First-principles data

According to LDA, alpha-B₆O has a theoretical direct band gap of 2.006 eV. At the r²SCAN+rVV10 level, YInO₃ in R3c, rhombohedral shows a theoretical direct band gap of 3.342 eV.